According to r²SCAN, Cu2MnTe2 (F-43m) has a highest phonon frequency of 202 cm-1, a highest longitudinal phonon frequency at gamma of 198 cm-1, a mean phonon frequency of 118 cm-1, a Debye temperature of the mean phonon frequency of 226 K, a widest phonon gap of 0 cm-1 and a zero point energy of 21.9 meV/atom.
According to r²SCAN, La3SbO4Cl4 (Pmm2) has a highest phonon frequency of 561 cm-1, a highest longitudinal phonon frequency at gamma of 561 cm-1, a mean phonon frequency of 224 cm-1, a Debye temperature of the mean phonon frequency of 430 K, a widest phonon gap of 19 cm-1 and a zero point energy of 41.7 meV/atom.
At the r²SCAN level, CaNiGe (P4/nmm) shows a highest phonon frequency of 232 cm-1, a mean phonon frequency of 158 cm-1, a Debye temperature of the mean phonon frequency of 304 K, a widest phonon gap of 0 cm-1, a zero point energy of 29.4 meV/atom and an isochoric specific heat at 298 K of 0.414 J/(g K).
According to r2SCAN+U, PtNiF6 (R-3, #148) has a highest phonon frequency of 645 cm-1, a highest longitudinal phonon frequency at gamma of 639 cm-1, a mean phonon frequency of 314 cm-1, a Debye temperature of the mean phonon frequency of 602 K, a widest phonon gap of 168 cm-1 and a zero point energy of 58.4 meV/atom.